Calculated properties

| Formula | Space group | Case | Theory | Remark | Result |
|---|---|---|---|---|---|
| rhombohedral barium titanate | - | Er-for-Ti substitution | DD-RSH-CAM | this method missed its lab check; 4f levels left out | transition level above valence band (+1/-1) 1.34 eV; transition level below conduction band (+1/-1) 3.85 eV |
| zinc blende SiGe | - | Zn-for-Si substitution, an ordered alloy, charge -1, spin 1/2, about Cs symmetry, nucleus: Si with 4 Ge at 2.40 Å, 6.02 Å from the atom with the most spin, mean of 2 alike | r²SCAN on HSE06 geometries | probably depends on the cell's size | net spin on the atom (in its Voronoi cell) 0.012 electrons |
| α-cristobalite SiO2(101) slab bearing 4.9 single silanols (≡Si-OH) per square nanometer of surface | - | band of the antisymmetric C-H stretch of CH2 bonded to C and N (one mode per cell) at the reacting site after the step O-H* + SiMe3(NEt2) → O-SiMe2(NEt2)* + CH4, 1.6 nm² cell | r²SCAN+rVV10 | not checked against measurements; the product may have lower forms | infrared intensity (per cell, field normal to the surface) 0.0 km/mol |
| bare Nb(110) substrate | - | ordered monolayer of the thiol C6H6S (R-SH → RS* + ½ H2, R = phenyl), 5.21 molecules per nm², 2 per cell | r²SCAN+rVV10 on rev-vdW-DF2 geometries | this kind of calculation missed its lab check; such changes were mostly too negative | change in work function on coating -2.10 eV |
| niobium nitride | P-6m2 | In-for-Nb substitution, rich limits set by the pure elements or spontaneous vacancies, ignoring other compounds | r²SCAN | not checked against measurements | solution energy (Nb-rich, In from bulk In) 5.17 eV; solution energy (N-rich, In from bulk In) 2.51 eV |
| Ni at the symmetric Σ9 (221)[1-10] tilt GB in Rh (fcc) | - | substituting for Rh, 1.15 solute atoms per nm² | r²SCAN | the functionals differ on the solute's moment | magnetic moment of the Ni solute 0.74 μB |
| 3C-SiC | F-43m | B on Si's site, net spin 1 μB at charge 0 and 0 μB at charge -1 | DD-r²SCAN + one-dimensional multiphonon theory with HSE06 coupling | such values missed their lab check badly, and real capture can be far faster | direct multiphonon capture cross-section at 300 K (electron capture at charge 0) 2.4e-17 cm² |
| hydroxylated rutile-phase SnO2(110) with 4.7 on-top OH and 4.7 bridging OH per square nanometre | - | Si atom (in Cl5Si2; bonded to 2 Cl and Si, and to O of the surface) of the adsorbed product of the step O-H* + Si2Cl6 → O-Si(SiCl3)Cl2* + HCl (SiCl3 = trichlorosilyl), coverage 0.78 per nm² | HSE06 ΔSCF on r²SCAN+rVV10 geometries | its lab check passed, but had no case like this; the product may have lower forms | core-level Si 2p3/2 binding energy (from the vacuum level of the adsorbate-free surface, calibrated to one measured line) 107.56 eV |
| ZnF2(110) slab with one more ZnF2 unit | - | ligand transfer F* + AlCl(CH3)2 → CH3* + AlFCl(CH3), which hands CH3 to the added Zn atom (originally bonded to 5 F), 1.65 nm² cell | HSE06-D3(BJ)//r²SCAN+rVV10 | not checked against measurements | energy of the most strongly bound state found (relative to the separated reactants) -3.40 eV |
| SrO-terminated tetragonal SrTiO3 (001), bare before modification, with 5.0 O/nm² substituted by 2 Cl each | - | 1.21 nm² cell | r²SCAN+rVV10 | a rebuilt layer, which a real surface needn't reach | highest occupied level of the slab's upper half (relative to vacuum) -6.76 eV; lowest unoccupied level of the slab's upper half (relative to vacuum) -4.58 eV |
| ScI3 on Al/Sc-terminated Al3Sc(111) with 10.3 preadsorbed H atoms/nm² | - | 1.16 nm² cell | rev-vdW-DF2 | - | shortest bond from adsorbate Sc to surface Al 2.92 Å; shortest bond from adsorbate I to surface Sc 3.03 Å; longest Sc-I bond length within the adsorbate 2.81 Å |
| aminated monoclinic HfO2(001), with 3.8 bridging NH2 and 3.8 bridging OH per nm² | - | O atom (in C6O6W; bonded to C; 3.3 Å above the adsorbate-free surface's top heavy atom; one of 3 alike) of reacted W(CO)6 (turned into C6H2NO6W (with NH2 from the slab, on Hf)), coverage 0.95 per nm² | r²SCAN on r²SCAN+rVV10 geometries | the surface is metastable, as it has a lower form; other products may be lower | Bader charge of O (ground state) -1.15 e; Bader charge of O (with the core hole, counting its charge) -0.69 e; adsorbate's gain of Bader electrons with the core hole (which overstates the charge transfer) 0.13; range of the initial-state O 1s shifts over the like atoms (highest less lowest) 0.06 eV |
| gallium phosphide | - | Hf-for-Ga substitution, in its lowest form at each charge | r²SCAN | not checked against measurements | isotropic principal value of the elastic dipole (positive if it expands the crystal) (charge -1, Fermi level at the valence band top) 5.7 eV |
| OH⁻-mediated Si–O bond scission in the SiO2 model cluster SiF3-OSi(OH)3 in water | - | 2 further explicit waters, etchant at 1 mol/L, associative path | LC-ωPBE-D3(BJ)/SMD//B3LYP-D4 | this method missed its lab check | Gibbs energy barrier at 25 °C (largest rise from the reactants or any minimum reached first) 69.6 kJ/mol; log10 of the Eyring rate per bond in s⁻¹ (25 °C, 1 mol/L of etchant) 0.6 |
| amorphous oxide of In and Ga in the atomic ratio 1:5 | - | O atom (bonded to 3 Ga at 1.81 to 1.91 Å), defect-free, quenched sample 6 | r²SCAN | such values missed their lab check; a learned potential made the glass | quadrupole coupling C_Q of ¹⁷O 4.93 MHz; field-gradient asymmetry η 0.55 |
| sphalerite (zinc sulfide) | - | missing S atom adjacent to a missing Zn atom, charge 0, atom: Zn with 4 S at 2.27 to 2.38 Å, 3.7 Å from the defect | r²SCAN | - | Bader charge of Zn (ground state) 0.93 e; change in the Bader charge of Zn (from the perfect crystal) -0.01 e |
| a-Ga2O3 | - | O atom (bonded to 3 Ga at 1.81 to 2.03 Å), defect-free, quenched sample 7 | r²SCAN | such values missed their lab check; a learned potential made the glass | quadrupole coupling C_Q of ¹⁷O 6.16 MHz; field-gradient asymmetry η 0.30 |
| Ge(110) with a full layer of H, one on each top Ge atom | - | etch step (*Ge)(*GeH)GeF2 + F(g) → (*GeH)GeF3 + *Ge• (F• breaking the Ge-Ge back bond; once the site has reacted with 1 HF), 1.36 nm² cell | rev-vdW-DF2//r²SCAN+rVV10 | not checked against measurements | reaction energy (from the separated reactants to the product) -3.75 eV |
| tantalum nitride | P-62m | vacancy-assisted Mo migration, on Ta's site, paired with a vacancy of Ta | r²SCAN | - | Bader charge of Mo (at the transition state) 1.37 e; magnetic moment of Mo (at the transition state) 0 μB; relaxation volume (at the transition state) -2.0 Å³; shortest Mo-N distance (at the transition state) 2.15 Å |
| amorphous oxide of Ga and Zn in the atomic ratio 2:1 | - | Ga atom (bonded to 4 O; 3.05 Å from the defect) at an O vacancy (charge +2; the missing O was bonded to 2 Ga and 1 Zn; nearest metals Zn at 2.6 Å, Zn at 3.0 Å, Ga at 3.1 Å, Ga at 3.2 Å and Ga at 3.6 Å) | LAK on r²SCAN geometries | such values missed their lab check; a learned potential made the glass | quadrupole coupling C_Q of ⁷¹Ga 32.9 MHz |
| wurtzite AlN | P63mc | Ga on Al's site next to a vacancy of N, charge +2, spin 1/2, about Cs symmetry, nucleus: Ga with 3 N at 1.89 to 1.90 Å, part of the defect and with the most spin | PBEsol on HSE06 geometries | the isotropic part lacks core polarization | isotropic ⁶⁹Ga hyperfine coupling a 192 MHz; axial ⁶⁹Ga hyperfine coupling b (A∥ = a + 2b) 39.8 MHz |
| short-circuited Pt(001)/BaTiO3(001)/Pt(001) capacitor with a tetragonal P4mm film | - | 17 cation planes thick, ending in BaO, fcc Pt strained to fit the film, abrupt single-domain model, with Pb in place of all the outermost cations at its top interface, polarized toward the top interface | LDA on r²SCAN+rVV10 geometries | not checked against measurements | shift of the top interface's electron barrier from the stoichiometric interface's -0.41 eV |
| monoclinic ZrO2 | P21/c | Y on Zr's site next to interstitial H, charge +1, spin 1/2, about C1 symmetry, nucleus: O with 3 Zr at 2.14 to 2.17 Å and 1 O at 2.31 Å, 2.31 Å from the atom with the most spin | PBEsol on HSE06 geometries | a lower, rearranged state exists | isotropic ¹⁷O hyperfine coupling a -34.9 MHz; axial ¹⁷O hyperfine coupling b (A∥ = a + 2b) -57.5 MHz; quadrupole coupling eQVzz/h of ¹⁷O -5.85 MHz; net spin on the atom (in its Voronoi cell) 0.377 electrons |
| gas-phase ligand exchange Ni(Me-amd)2 + AlH3 → NiH(Me-amd) + AlH2(Me-amd) | - | Me-amd: N,N'-dimethylacetamidinate | ωB97X-D3(BJ) | - | Ni-H distance (new bond in the first product) 1.54 Å; Ni-H Mayer bond order (new bond in the first product) 0.98; Hirshfeld charge on the Ni in the first product 0.29 e; Al-N distance (new bond in the second product) 1.93 Å; Al-N Mayer bond order (new bond in the second product) 1.31; Hirshfeld charge on the Al in the second product 0.39 e |
| tantalum | P4_2/mnm | S diffusing interstitially | r²SCAN | not checked against measurements | migration barrier for diffusion in three dimensions (without zero-point energy) 1.17 eV; migration barrier for diffusion in three dimensions (with zero-point energy) 1.16 eV |
| La-doped polar orthorhombic ZrO2 (Pca2₁) with La on 6.25% of cation sites and charge-compensating vacancies on 1.56% of O sites | - | (111) film at +2% biaxial strain, one quasi-random Zr30La2O63 cell, lowest unconstrained path found for polarization reversal in 32 formula units | HSE06 on r²SCAN+rVV10 geometries | - | calculated band gap (at the transition state) 4.85 eV |
| amorphous mixed oxide of indium, gallium and zinc in the atomic proportions 2:3:1 | - | Zn atom (bonded to 5 O at 1.86 to 2.22 Å), defect-free, quenched sample 7 | r²SCAN | such values missed their lab check; a learned potential made the glass | quadrupole coupling C_Q of ⁶⁷Zn -31.6 MHz; field-gradient asymmetry η 0.43 |
| amorphous SiO2 network averaging 1/6 OH group per Si atom (model stoichiometry Si36O75H6) | - | reaction Si-OH + HBr → Si-Br + H2O of one molecule with one Si-OH bond, at one 1.62 Å bond picked for a low transition state, with the attacked Si bonded to 4 O, and the leaving O to 1 H and 1 Si at an angle of 124° to the bond, at the transition state | r²SCAN+rVV10 | the glass is a bond-switching model | imaginary wavenumber with the rest of the glass held still 36 cm-1; distance from the attacked Si to the leaving O 1.78 Å; distance from the attacked Si to the molecule's Br 2.75 Å; distance from the molecule's Br to the transferred H 2.11 Å; distance from the leaving O to the transferred H 1.00 Å |
| gaseous ZrF2(OH) | - | name: difluoro(hydroxo)zirconium | binary-encounter-Bethe (BEB) theory on G0W0 levels//ωB97X-D3(BJ) | not checked against measurements | peak total electron-impact ionization cross section 8.96 Å²; electron energy at the peak of the ionization cross section 94 eV |
| zinc blende boron arsenide | - | H in an interstitial position, net spin 1 μB at charge 0 and 0 μB at charge -1, in a metastable form at charge 0 | HISS | from an extrapolated curve; such barriers missed their lab check, and real ones can be far lower | classical capture barrier from the configuration-coordinate curves (electron capture at charge 0) 0.91 eV |
| bixbyite-In2O3(001)/a-Al2O3 heterostructure | - | W on In's site with added H (charge +3; spin moment 1 μB; at the interface; nearest its centre are O at 0.9 Å, H at 1.5 Å and W at 1.5 Å) in a stack | PBEsol on HSE06 geometries | atoms' shifts narrowly missed their lab check; one small model of the interface; includes a wider rearrangement of the stack | initial-state O 1s binding-energy shift caused by the defect (one atom 0.9 Å from the defect's centre) 2.46 eV; initial-state O 1s binding-energy shift caused by the defect (one atom 2.3 Å from the defect's centre) 2.34 eV; initial-state O 1s binding-energy shift caused by the defect (one atom 2.4 Å from the defect's centre) 1.57 eV; initial-state O 1s binding-energy shift caused by the defect (one atom 2.5 Å from the defect's centre) 1.47 eV; initial-state Al 2p binding-energy shift caused by the defect (one atom 2.6 Å from the defect's centre) 1.10 eV; initial-state O 1s binding-energy shift caused by the defect (one atom 2.7 Å from the defect's centre) 0.05 eV |
| Al2Sc | Fd-3m | - | RPBE on rescaled r²SCAN geometries | - | bulk density of states at the Fermi level 0.631 states/(eV atom) |